First-principles data

compound & theory & assured density-of-states mass of the holes in HSE06 [mₑ] \\
\hline
α-PbO & HSE06 & 3.31 \\